CuPtAsO (space group P4/nmm)
functional: PET-OMAD-S (machine-learned potential)
B$_{0}$: 88 GPa